- monoclinic hafnia, C_O center, on the O site with 3 Hf neighbours at a mean 2.08 Å, net spin 0 μB at charge +2 and 1 μB at charge +1, in a metastable form at charge +2: HISS (remark: one charge is never the lowest (negative U); the spin is unsure; a lower electronic state was found; the host also self-traps holes; such values missed their lab check) vertical emission energy if radiative (hole capture at charge +1) 1.96 eV, vertical photoionization energy (hole release from charge +2) 4.60 eV